First-principles data

In₂NSb in P4̄m2, #115 by PBEsol (remark: without LO-TO splitting) → highest zone-center phonon 397 cm⁻¹
ordered AgTa₀.₅Nb₀.₅O₃ in R3, #146 by PBEsol → volume 12 Å³ per atom